Relaxed structures from a DFT study of these cases:
- Fe on Ga's site with added H near the interface of Al2O3 on GaN(0001)
- Fe on Ga's site near the interface of Al2O3 on GaN(0001)

They can include metastable forms and reference structures, such as a clean host or a free molecule. Learned potentials proposed many of the starting structures, and made any amorphous part.

A periodic cell (Al52FeGa74H5N75O79), relaxed in r2SCAN:
286
Lattice="11.4785 0 0 -0.4415 11.47 0 -0.3313 -0.3754 23.6772" pbc="T T T"
N 7.862 5.5 0.039
N 0.794 10.091 0.034
N 8.741 2.46 0.11
N 2.525 4.008 0.083
N 10.954 4.789 0.125
N 6.539 0.176 0.231
N 0.336 1.691 0.19
N 4.748 6.267 0.169
N 1.685 7.064 0.248
N 6.963 8.556 0.15
N 3.906 9.367 0.188
N 10.044 7.834 0.289
N 9.154 10.891 0.283
Ga 5.159 1.487 0.674
Ga 2.158 2.196 0.704
Ga 7.355 3.741 0.675
Ga 2.545 10.63 0.742
Ga 10.475 3.012 0.77
Ga 4.312 4.471 0.753
Ga 1.224 5.246 0.804
Ga 9.576 6.007 0.805
Ga 6.556 6.752 0.773
Ga 3.481 7.575 0.818
Ga 0.342 8.358 0.828
Ga 5.67 9.831 0.826
Ga 10.966 11.34 0.794
Ga 8.3 0.735 0.85
Ga 8.684 9.085 0.885
N 5.184 1.445 2.664
N 2.112 2.205 2.675
N 10.502 2.976 2.722
N 7.396 3.732 2.675
N 4.307 4.492 2.714
N 1.227 5.269 2.745
N 6.53 6.79 2.732
N 2.541 10.625 2.706
N 10.952 11.378 2.736
N 8.287 0.696 2.777
N 9.613 6.019 2.755
N 3.435 7.565 2.755
N 0.353 8.331 2.762
N 8.723 9.092 2.808
N 5.649 9.858 2.762
Ga 3.432 0.938 3.343
Ga 5.641 3.219 3.334
Ga 6.507 0.189 3.368
Ga 0.353 1.7 3.359
Ga 8.727 2.489 3.372
Ga 2.548 3.981 3.361
Ga 10.942 4.753 3.39
Ga 7.841 5.502 3.363
Ga 4.762 6.275 3.358
Ga 1.67 7.05 3.399
Ga 10.062 7.807 3.395
Ga 6.955 8.57 3.406
Ga 3.869 9.359 3.368
Ga 0.794 10.111 3.391
Ga 9.177 10.886 3.394
N 6.518 0.182 5.318
N 3.423 0.932 5.307
N 0.345 1.689 5.32
N 8.74 2.471 5.328
N 5.643 3.225 5.294
N 2.538 3.987 5.318
N 10.942 4.75 5.342
N 7.849 5.518 5.314
N 4.758 6.29 5.311
N 1.659 7.05 5.347
N 10.066 7.812 5.345
N 6.962 8.588 5.348
N 3.865 9.355 5.321
N 0.782 10.103 5.329
N 9.18 10.88 5.343
Ga 4.314 4.499 5.927
Ga 8.288 0.683 5.962
Ga 5.186 1.449 5.952
Ga 2.103 2.204 5.973
Ga 10.509 2.964 5.984
Ga 7.407 3.739 5.955
Ga 1.223 5.266 5.992
Ga 9.613 6.027 5.97
Ga 6.528 6.794 5.952
Ga 3.429 7.564 5.953
Ga 0.345 8.333 6.021
Ga 8.742 9.089 5.974
Ga 5.631 9.871 5.959
Ga 2.534 10.618 5.957
Ga 10.95 11.372 5.972
N -0.082 -0.102 7.938
N 8.3 0.667 7.916
N 5.181 1.455 7.897
N 2.1 2.215 7.927
N 10.52 2.958 7.943
N 7.417 3.742 7.905
N 4.315 4.511 7.87
N 9.61 6.032 7.918
N 6.536 6.812 7.895
N 3.424 7.566 7.9
N 8.752 9.084 7.922
N 5.618 9.885 7.908
N 2.529 10.624 7.919
N 1.215 5.275 7.962
N 0.358 8.386 7.968
Ga 8.742 2.454 8.543
Ga 5.637 3.237 8.507
Ga 2.569 3.99 8.539
Ga 4.765 6.297 8.49
Ga 6.969 8.613 8.516
Ga 3.856 9.344 8.544
Ga 6.51 0.206 8.558
Ga 3.416 0.936 8.587
Ga 0.359 1.663 8.631
Ga 10.904 4.756 8.578
Ga 7.847 5.534 8.557
Ga 1.659 7.09 8.574
Ga 10.086 7.809 8.581
Ga 9.185 10.86 8.578
Fe 0.827 10.241 8.661
H 1.585 0.067 9.246
N 5.632 3.259 10.434
N 4.777 6.324 10.412
N 6.984 8.669 10.447
N 6.491 0.252 10.505
N 3.418 0.937 10.548
N 8.738 2.454 10.482
N 2.601 3.976 10.501
N 7.811 5.536 10.52
N 10.058 7.75 10.536
N 3.848 9.378 10.481
N 9.22 10.886 10.521
N 0.338 1.65 10.634
N 10.873 4.749 10.555
N 1.698 7.024 10.559
N 0.797 10.008 10.565
Ga 1.224 5.214 11
Ga 10.47 2.938 11.145
Ga 7.392 3.723 11.051
Ga 4.375 4.561 11.069
Ga 6.507 6.871 11.069
Ga 3.483 7.588 11.089
Ga 8.771 9.109 11.09
Ga 5.63 9.927 11.061
Ga 8.284 0.67 11.176
Ga 5.157 1.528 11.178
Ga 2.125 2.216 11.201
Ga 0.329 8.217 11.234
Ga 2.54 10.627 11.204
Ga 9.53 6.021 11.272
Ga -0.511 11.284 11.291
H 8.323 0.605 12.71
O 1.106 5.028 12.834
O 6.578 7.389 12.833
O 7.318 3.374 12.876
O 4.771 4.784 12.914
O 3.877 7.512 12.89
O 9.071 8.964 12.919
O 5.333 10.002 12.876
O 4.793 1.942 12.955
O 1.84 2.455 13.041
O 10.395 3.009 13.084
O 9.03 6.134 13.134
O -0.238 10.695 13.076
O 2.557 10.839 13.089
O 0.222 7.851 13.154
Al 5.606 3.319 13.746
Al 8.136 7.674 13.659
Al 0.514 3.589 13.788
Al 5.292 8.388 13.805
Al 8.729 2.909 13.886
Al 4.026 6.07 13.918
Al 0.839 6.379 13.931
Al 4.167 10.903 13.939
Al 10.57 9.195 14.062
Al 1.134 11.139 14.298
Al 2.852 2.404 14.518
O 8.653 1.337 14.75
O -0.288 5.239 14.826
O 2.425 6.202 14.761
Al 9.341 5.741 14.911
O 6.964 8.625 14.851
O 5.538 0.472 15.014
O 4.12 3.608 14.995
O 4.248 9.426 14.972
O 5.08 6.862 15.062
O 9.652 7.628 15.1
O 3.048 0.748 15.216
O 0.415 0.787 15.157
O 6.65 2.984 15.229
O 8.978 4.022 15.186
O 0.713 9.63 15.228
O 9.443 10.248 15.208
Al 10.143 0.504 15.363
O 1.363 3.147 15.357
Al 7.025 1.18 15.592
O 7.528 5.947 15.651
Al 7.961 9.645 15.938
Al 6.5 7.323 16.124
Al 7.462 4.227 16.291
Al 4.501 0.845 16.5
Al 2.418 6.496 16.509
Al 0.628 1.974 16.627
Al -0.161 5.067 16.631
O 7.259 11.099 16.558
Al 4.345 3.97 16.724
Al 4.069 9.164 16.661
O 10.33 1.439 16.838
O 2.585 8.222 16.846
O 0.745 6.497 16.91
Al 0.977 9.11 16.888
O 9.728 5.831 16.96
Al 9.622 7.616 17.019
O 7.971 8.277 17.08
O 6.149 1.445 17.209
O 3.816 2.374 17.279
O 5.328 8.061 17.349
O 5.922 4.531 17.369
O 3.23 5.22 17.414
O 10.768 8.909 17.434
O -0.017 3.554 17.504
O 3.976 10.759 17.46
O 8.505 3.823 17.774
Al 9.568 2.464 18.023
Al 7.149 0.373 18.079
O 1.509 1.391 18.107
O 1.556 9.862 18.474
Al 9.059 5.365 18.696
O 8.496 1.195 18.758
Al 3.3 2.326 18.967
O 9.696 7.23 19.003
Al 5.07 7.683 19.064
Al 10.266 9.307 19.117
Al 1.529 -0.016 19.205
Al 5.891 4.643 19.198
O 2.132 3.681 19.344
O 5.905 10.802 19.253
O -0.633 11.024 19.311
Al 0.308 3.476 19.385
O 10.707 4.966 19.445
Al 2.926 5.325 19.374
O 4.646 6.016 19.422
O 3.745 8.819 19.425
O 8.677 10.127 19.354
Al 4.09 10.66 19.36
O 10.567 2.201 19.503
O 1.675 6.647 19.463
O 3.393 0.611 19.6
Al 9.861 0.507 19.68
O 4.806 3.277 19.67
O 7.534 5.213 19.705
Al 1.942 8.452 19.651
Al -0.196 6.672 19.815
O 6.496 8.099 19.938
Al 7.109 9.692 19.867
O 0.113 8.508 20.078
O 1.578 -0.275 21.137
O 6.73 2.09 21.343
O 0.535 3.63 21.311
O 3.043 5.137 21.303
O 3.976 10.627 21.326
O 9.32 0.633 21.413
O 5.804 4.776 21.532
O 2.038 8.656 21.471
O 3.402 2.291 21.553
Al 5.237 2.944 21.555
O 8.962 3.86 21.58
O 10.782 6.321 21.557
O 7.237 9.762 21.637
Al 3.162 0.463 21.677
Al 7.601 5.134 21.65
O 8.019 6.924 21.725
O 4.827 7.645 21.744
O 10.022 9.266 21.738
Al 0.473 9.596 21.763
Al 8.345 2.136 21.898
Al 2.232 3.647 21.872
Al 10.607 4.523 21.92
Al 6.629 8.072 21.889
Al 4.476 5.899 21.984
Al 3.663 9.008 22.011
Al 9.627 7.529 22.141
Al 8.761 10.481 22.142
H -0.015 1.297 22.846
H 6.243 -0.228 22.887
H 1.352 6.713 22.905
N 5.26 2.868 23.65
N 3.092 0.515 23.652

A periodic cell (Al52FeGa74H5N75O79), relaxed in r2SCAN:
286
Lattice="11.4785 0 0 -0.4415 11.47 0 -0.3313 -0.3754 23.6772" pbc="T T T"
N 7.861 5.5 0.034
N 0.792 10.091 0.031
N 8.738 2.461 0.102
N 2.524 4.009 0.076
N 10.953 4.791 0.118
N 6.96 8.556 0.146
N 6.536 0.174 0.224
N 0.335 1.693 0.183
N 4.747 6.267 0.167
N 1.684 7.066 0.248
N 3.904 9.367 0.187
N 10.045 7.836 0.286
N 9.152 10.892 0.279
Ga 5.157 1.487 0.669
Ga 2.158 2.198 0.695
Ga 7.353 3.741 0.67
Ga 4.311 4.47 0.748
Ga 2.543 10.63 0.74
Ga 8.295 0.737 0.84
Ga 10.472 3.015 0.76
Ga 1.224 5.247 0.799
Ga 9.575 6.008 0.799
Ga 6.556 6.752 0.768
Ga 3.481 7.576 0.818
Ga 0.341 8.361 0.828
Ga 5.668 9.831 0.823
Ga 10.964 11.342 0.789
Ga 8.682 9.084 0.878
N 5.181 1.446 2.658
N 2.113 2.209 2.663
N 10.497 2.984 2.71
N 7.393 3.734 2.669
N 4.307 4.491 2.708
N 1.228 5.27 2.74
N 9.612 6.021 2.748
N 6.532 6.79 2.726
N 2.537 10.627 2.703
N 10.949 11.383 2.731
N 8.279 0.701 2.765
N 3.437 7.566 2.755
N 0.353 8.337 2.763
N 8.719 9.093 2.798
N 5.646 9.858 2.759
Ga 3.428 0.941 3.338
Ga 0.351 1.712 3.339
Ga 5.639 3.217 3.33
Ga 6.502 0.189 3.363
Ga 8.725 2.49 3.363
Ga 2.548 3.982 3.357
Ga 10.942 4.758 3.383
Ga 7.841 5.502 3.357
Ga 4.765 6.273 3.35
Ga 1.671 7.051 3.394
Ga 10.057 7.809 3.385
Ga 6.954 8.571 3.401
Ga 3.865 9.362 3.372
Ga 0.791 10.12 3.393
Ga 9.167 10.889 3.377
N 6.508 0.182 5.312
N 3.416 0.937 5.298
N 0.344 1.718 5.291
N 8.739 2.474 5.32
N 5.644 3.219 5.291
N 2.54 3.988 5.316
N 10.945 4.761 5.337
N 7.855 5.517 5.309
N 4.767 6.283 5.3
N 1.661 7.054 5.343
N 10.061 7.816 5.334
N 6.963 8.588 5.343
N 3.857 9.361 5.324
N 0.768 10.122 5.338
N 9.162 10.886 5.319
Ga 11.365 -0.057 5.927
Ga 5.177 1.444 5.949
Ga 7.406 3.739 5.949
Ga 4.318 4.496 5.922
Ga 6.535 6.793 5.946
Ga 3.442 7.56 5.939
Ga 8.276 0.687 5.954
Ga 2.1 2.204 5.967
Ga 10.506 2.977 5.972
Ga 1.228 5.268 5.987
Ga 9.615 6.034 5.967
Ga 0.339 8.343 5.99
Ga 8.744 9.098 5.965
Ga 5.629 9.869 5.955
Ga 2.523 10.633 5.981
N 11.276 0.036 7.861
N 8.269 0.679 7.907
N 5.159 1.436 7.897
N 2.094 2.194 7.93
N 10.511 2.98 7.934
N 7.415 3.739 7.899
N 4.325 4.491 7.867
N 9.621 6.039 7.919
N 6.565 6.805 7.891
N 3.48 7.527 7.878
N 0.356 8.305 7.935
N 8.771 9.097 7.916
N 5.651 9.871 7.904
N 2.541 10.609 7.924
N 1.233 5.247 7.961
H 0.055 10.81 8.185
Ga 8.737 2.455 8.536
Ga 5.64 3.216 8.503
Ga 2.585 3.965 8.543
Ga 4.803 6.269 8.485
Ga 6.993 8.605 8.513
Ga 3.904 9.321 8.542
Ga 6.5 0.199 8.556
Ga 3.4 0.909 8.589
Ga 0.345 1.716 8.627
Ga 10.912 4.765 8.581
Ga 7.862 5.524 8.556
Ga 1.727 7.025 8.585
Ga 10.081 7.813 8.591
Ga 9.152 10.885 8.572
Fe 1.376 9.514 8.91
N 5.642 3.244 10.429
N 4.798 6.308 10.41
N 7.012 8.655 10.447
N 6.499 0.244 10.505
N 3.408 0.912 10.547
N 8.747 2.446 10.475
N 2.614 3.955 10.507
N 7.828 5.524 10.519
N 10.088 7.746 10.547
N 3.89 9.366 10.498
N 9.225 10.881 10.513
N 0.353 1.634 10.616
N 10.885 4.735 10.558
N 1.715 6.992 10.592
N 0.826 9.996 10.61
Ga 7.401 3.712 11.048
Ga 1.236 5.185 11.018
Ga 10.479 2.921 11.141
Ga 4.388 4.547 11.069
Ga 6.527 6.86 11.071
Ga 3.506 7.574 11.091
Ga 8.794 9.104 11.092
Ga 5.666 9.916 11.069
Ga 8.292 0.666 11.175
Ga 5.157 1.515 11.17
Ga 2.132 2.197 11.209
Ga 2.578 10.607 11.247
Ga 9.545 6.011 11.275
Ga 0.352 8.198 11.301
Ga -0.494 11.259 11.264
H 8.332 0.606 12.708
O 1.106 5.005 12.85
O 6.601 7.378 12.835
O 4.799 1.935 12.944
O 7.321 3.365 12.874
O 4.779 4.774 12.913
O 3.898 7.501 12.894
O 9.09 8.962 12.923
O 5.365 9.989 12.886
O 1.836 2.433 13.049
O 10.395 2.991 13.08
O 9.046 6.126 13.136
O -0.229 10.703 13.081
O 2.582 10.836 13.118
O 0.231 7.837 13.193
Al 5.608 3.307 13.742
Al 8.158 7.67 13.665
Al 0.507 3.569 13.794
Al 5.314 8.369 13.809
Al 8.728 2.898 13.885
Al 4.036 6.058 13.921
Al 4.197 10.877 13.943
Al 0.844 6.356 13.952
Al 10.58 9.209 14.073
Al 1.137 11.151 14.308
Al 2.844 2.404 14.532
O 8.646 1.328 14.752
O -0.291 5.223 14.834
O 2.437 6.19 14.765
Al 9.343 5.729 14.916
O 6.975 8.614 14.855
O 5.527 0.473 15.018
O 4.119 3.602 14.995
O 4.27 9.409 14.977
O 5.094 6.846 15.065
O 9.647 7.62 15.105
O 0.407 0.793 15.161
O 3.028 0.758 15.242
O 6.647 2.977 15.228
O 8.977 4.01 15.186
O 0.714 9.639 15.236
O 9.444 10.245 15.217
Al 10.138 0.502 15.367
O 1.359 3.148 15.364
Al 7.019 1.175 15.594
O 7.535 5.937 15.658
Al 7.962 9.638 15.945
Al 6.508 7.313 16.13
Al 7.462 4.218 16.291
Al 4.49 0.844 16.505
Al 2.425 6.494 16.511
Al 0.625 1.97 16.633
Al -0.157 5.061 16.636
O 7.251 11.092 16.559
Al 4.345 3.967 16.725
Al 4.075 9.158 16.666
O 10.324 1.435 16.843
O 2.587 8.22 16.844
O 0.749 6.494 16.898
Al 0.98 9.109 16.891
O 9.733 5.823 16.965
Al 9.623 7.609 17.02
O 7.972 8.271 17.087
O 6.144 1.441 17.21
O 3.814 2.375 17.286
O 5.923 4.526 17.37
O 3.231 5.217 17.417
O 5.33 8.052 17.351
O 10.771 8.902 17.435
O -0.015 3.549 17.511
O 3.975 10.754 17.46
O 8.503 3.819 17.776
Al 9.561 2.459 18.027
Al 7.144 0.369 18.08
O 1.504 1.39 18.114
O 1.557 9.859 18.476
Al 9.059 5.361 18.697
O 8.491 1.19 18.759
Al 3.304 2.326 18.976
O 9.697 7.227 19.005
Al 5.07 7.678 19.066
Al 10.266 9.302 19.117
Al 1.528 -0.019 19.206
Al 5.892 4.641 19.198
O 2.132 3.679 19.348
O 8.676 10.123 19.35
O 5.903 10.796 19.253
O -0.634 11.019 19.31
Al 0.308 3.469 19.387
O 10.707 4.962 19.45
Al 2.926 5.322 19.374
O 4.646 6.013 19.423
O 3.745 8.814 19.422
Al 4.088 10.655 19.36
O 10.562 2.196 19.506
O 1.673 6.645 19.458
O 3.394 0.608 19.599
Al 9.859 0.501 19.678
O 4.807 3.276 19.672
O 7.533 5.212 19.705
Al 1.942 8.449 19.651
Al -0.195 6.669 19.816
O 6.498 8.094 19.937
Al 7.109 9.688 19.864
O 0.114 8.505 20.078
O 1.577 -0.277 21.135
O 6.729 2.088 21.338
O 0.534 3.624 21.311
O 3.042 5.138 21.301
O 3.975 10.624 21.324
O 9.318 0.63 21.41
O 3.4 2.289 21.547
O 5.804 4.775 21.531
O 2.038 8.653 21.47
Al 5.238 2.943 21.555
O 8.961 3.86 21.576
Al 7.601 5.134 21.649
O 10.784 6.321 21.556
O 7.236 9.761 21.634
Al 3.163 0.46 21.674
O 8.02 6.923 21.724
O 4.826 7.644 21.741
O 10.021 9.265 21.734
Al 0.473 9.594 21.761
Al 8.345 2.135 21.892
Al 2.232 3.646 21.866
Al 10.606 4.522 21.914
Al 6.629 8.07 21.886
Al 4.475 5.898 21.982
Al 3.662 9.006 22.011
Al 9.628 7.528 22.138
Al 8.76 10.479 22.139
H -0.017 1.297 22.838
H 6.237 -0.232 22.88
H 1.351 6.717 22.905
N 3.091 0.514 23.646
N 5.258 2.868 23.644

A periodic cell (Al52FeGa74H5N75O79), relaxed in r2SCAN:
286
Lattice="11.4785 0 0 -0.4415 11.47 0 -0.3313 -0.3754 23.6772" pbc="T T T"
N 7.86 5.511 0.034
N 0.791 10.101 0.03
N 8.735 2.472 0.097
N 2.523 4.02 0.076
N 10.952 4.803 0.116
N 6.958 8.565 0.144
N 6.531 0.184 0.221
N 0.332 1.704 0.182
N 4.745 6.277 0.165
N 1.681 7.077 0.25
N 3.901 9.376 0.187
N 10.045 7.846 0.284
N 9.15 10.901 0.278
Ga 5.153 1.497 0.669
Ga 2.157 2.208 0.692
Ga 7.351 3.752 0.667
Ga 4.309 4.481 0.749
Ga 2.541 10.639 0.741
Ga 8.29 0.748 0.833
Ga 10.467 3.027 0.754
Ga 1.221 5.258 0.798
Ga 9.574 6.02 0.799
Ga 6.553 6.762 0.768
Ga 3.479 7.585 0.819
Ga 0.34 8.373 0.831
Ga 5.665 9.84 0.823
Ga 10.962 11.352 0.788
Ga 8.68 9.092 0.874
N 5.173 1.457 2.659
N 2.112 2.221 2.659
N 10.489 3.001 2.702
N 7.388 3.747 2.667
N 4.303 4.504 2.709
N 1.225 5.284 2.74
N 9.608 6.038 2.749
N 6.526 6.801 2.727
N 2.532 10.636 2.708
N 10.943 11.397 2.731
N 8.269 0.715 2.757
N 3.433 7.577 2.756
N 0.351 8.351 2.767
N 8.715 9.1 2.794
N 5.641 9.868 2.759
Ga 3.422 0.949 3.341
Ga 0.346 1.733 3.325
Ga 5.634 3.228 3.329
Ga 6.494 0.2 3.361
Ga 8.719 2.503 3.358
Ga 2.545 3.994 3.357
Ga 10.938 4.773 3.381
Ga 7.838 5.515 3.357
Ga 4.76 6.286 3.356
Ga 1.669 7.063 3.399
Ga 10.057 7.824 3.39
Ga 6.949 8.582 3.401
Ga 3.862 9.371 3.375
Ga 0.785 10.133 3.4
Ga 9.153 10.901 3.362
N 6.494 0.192 5.309
N 3.405 0.942 5.306
N 0.337 1.751 5.269
N 8.731 2.488 5.315
N 5.637 3.23 5.291
N 2.537 4 5.316
N 10.941 4.782 5.333
N 7.852 5.532 5.309
N 4.761 6.297 5.307
N 1.659 7.067 5.349
N 10.066 7.835 5.344
N 6.959 8.599 5.342
N 3.852 9.368 5.328
N 9.136 10.899 5.298
N 0.753 10.145 5.355
Ga 11.331 -0.016 5.883
Ga 8.259 0.703 5.949
Ga 7.399 3.753 5.947
Ga 4.313 4.508 5.924
Ga 6.531 6.806 5.948
Ga 5.167 1.455 5.951
Ga 2.091 2.217 5.962
Ga 10.495 3.002 5.967
Ga 1.225 5.28 5.994
Ga 9.611 6.051 5.968
Ga 3.436 7.572 5.957
Ga 0.345 8.353 6.006
Ga 8.739 9.114 5.962
Ga 5.625 9.879 5.963
Ga 2.524 10.636 5.989
N 11.143 0.173 7.79
N 8.221 0.708 7.901
N 5.136 1.445 7.898
N 2.083 2.195 7.926
N 10.487 3.034 7.927
N 7.405 3.757 7.897
N 4.32 4.502 7.868
N 9.618 6.068 7.919
N 6.56 6.816 7.891
N 3.466 7.545 7.9
N 8.778 9.116 7.913
N 5.653 9.873 7.909
N 1.236 5.25 7.964
N 0.406 8.277 7.972
N 2.577 10.576 7.95
H -0.08 10.938 8.149
Ga 8.725 2.474 8.53
Ga 5.633 3.225 8.503
Ga 2.583 3.968 8.541
Ga 4.797 6.282 8.489
Ga 6.997 8.614 8.512
Ga 6.473 0.205 8.56
Ga 3.39 0.914 8.598
Ga 0.316 1.776 8.614
Ga 10.911 4.798 8.584
Ga 7.86 5.538 8.555
Ga 1.728 7.038 8.603
Ga 10.089 7.829 8.6
Ga 3.896 9.323 8.562
Ga 9.098 10.918 8.561
Fe 1.081 9.816 8.755
N 5.647 3.24 10.429
N 4.812 6.302 10.412
N 7.028 8.653 10.446
N 6.501 0.242 10.512
N 8.752 2.447 10.47
N 2.622 3.946 10.505
N 7.839 5.524 10.518
N 3.914 9.347 10.501
N 9.238 10.881 10.498
N 3.41 0.899 10.55
N 0.358 1.63 10.6
N 10.894 4.738 10.56
N 1.739 6.982 10.586
N 10.106 7.747 10.551
N 0.883 9.939 10.606
Ga 7.405 3.713 11.046
Ga 1.249 5.181 11.016
Ga 10.484 2.92 11.139
Ga 4.395 4.543 11.069
Ga 6.538 6.859 11.07
Ga 3.523 7.564 11.099
Ga 8.809 9.105 11.089
Ga 5.679 9.908 11.071
Ga 8.3 0.666 11.172
Ga 5.156 1.513 11.176
Ga 2.136 2.189 11.205
Ga 2.6 10.574 11.232
Ga -0.465 11.239 11.233
Ga 9.556 6.014 11.278
Ga 0.387 8.186 11.286
H 8.348 0.6 12.704
O 1.12 5.004 12.849
O 6.61 7.375 12.834
O 4.788 1.954 12.945
O 7.327 3.363 12.871
O 4.79 4.779 12.91
O 3.905 7.496 12.901
O 9.098 8.963 12.919
O 5.379 9.98 12.888
O 1.837 2.429 13.043
O 10.4 2.993 13.075
O 9.051 6.124 13.135
O -0.211 10.697 13.052
O 2.599 10.835 13.111
O 0.241 7.831 13.188
Al 5.614 3.316 13.741
Al 8.167 7.671 13.663
Al 0.514 3.568 13.791
Al 5.324 8.36 13.811
Al 8.735 2.899 13.881
Al 4.042 6.052 13.928
Al 4.207 10.863 13.941
Al 0.852 6.353 13.95
Al 10.594 9.206 14.059
Al 1.149 11.155 14.291
Al 2.859 2.407 14.518
O 8.65 1.329 14.746
O -0.286 5.22 14.83
O 2.441 6.19 14.769
Al 9.348 5.728 14.916
O 6.983 8.611 14.853
O 5.53 0.473 15.007
O 4.122 3.617 14.992
O 4.279 9.402 14.979
O 0.41 0.795 15.139
O 5.103 6.841 15.068
O 9.654 7.619 15.102
O 3.03 0.764 15.239
O 6.65 2.979 15.226
O 8.982 4.008 15.184
O 0.721 9.647 15.225
O 9.453 10.244 15.204
Al 10.144 0.502 15.357
O 1.369 3.148 15.359
Al 7.022 1.174 15.587
O 7.542 5.936 15.658
Al 7.972 9.638 15.938
Al 6.516 7.314 16.132
Al 7.466 4.217 16.291
Al 4.493 0.846 16.497
Al 2.425 6.496 16.514
Al 0.633 1.967 16.62
Al -0.154 5.056 16.631
O 7.258 11.091 16.55
Al 4.35 3.973 16.723
Al 4.079 9.157 16.668
O 10.335 1.427 16.836
O 2.586 8.224 16.842
O 0.751 6.486 16.903
Al 0.985 9.123 16.883
O 9.737 5.823 16.961
Al 9.632 7.609 17.016
O 7.981 8.273 17.084
O 6.148 1.439 17.202
O 3.822 2.379 17.28
O 5.927 4.529 17.369
O 3.237 5.221 17.419
O 5.336 8.054 17.352
O 10.778 8.906 17.427
O -0.021 3.543 17.505
O 3.977 10.757 17.456
O 8.508 3.818 17.774
Al 9.577 2.462 18.016
Al 7.152 0.37 18.072
O 1.513 1.391 18.103
O 1.561 9.867 18.471
O 8.499 1.194 18.748
Al 9.063 5.362 18.693
Al 3.304 2.331 18.967
O 9.703 7.231 18.998
Al 5.073 7.683 19.066
Al 10.269 9.307 19.109
Al 1.53 -0.013 19.202
Al 5.893 4.647 19.197
O 5.907 10.802 19.247
O 2.131 3.683 19.342
O 8.679 10.126 19.347
O -0.631 11.024 19.304
Al 0.309 3.473 19.386
O 10.71 4.965 19.447
Al 2.929 5.326 19.372
O 4.649 6.019 19.424
O 3.747 8.821 19.418
Al 4.091 10.662 19.356
O 10.568 2.198 19.503
O 1.677 6.651 19.458
O 3.397 0.615 19.598
Al 1.943 8.455 19.647
Al 9.861 0.506 19.674
O 4.805 3.284 19.67
O 7.536 5.218 19.701
Al -0.192 6.674 19.811
O 6.499 8.101 19.938
Al 7.112 9.694 19.862
O 0.115 8.512 20.074
O 1.578 -0.269 21.132
O 6.727 2.096 21.334
O 0.535 3.631 21.31
O 3.043 5.143 21.299
O 3.977 10.631 21.322
O 9.318 0.638 21.405
O 3.4 2.296 21.549
O 5.805 4.783 21.53
O 2.038 8.662 21.468
Al 5.236 2.951 21.552
O 8.961 3.868 21.573
Al 7.602 5.143 21.646
O 10.785 6.329 21.552
O 7.238 9.768 21.632
Al 3.163 0.468 21.672
O 8.021 6.932 21.723
O 4.825 7.653 21.74
O 10.024 9.274 21.734
Al 0.473 9.603 21.759
Al 8.343 2.144 21.886
Al 2.232 3.653 21.867
Al 10.607 4.531 21.911
Al 6.629 8.079 21.885
Al 4.475 5.906 21.98
Al 3.662 9.014 22.011
Al 9.63 7.537 22.135
Al 8.761 10.488 22.137
H -0.019 1.307 22.837
H 6.228 -0.223 22.877
H 1.348 6.73 22.907
N 3.088 0.522 23.645
N 5.256 2.878 23.644
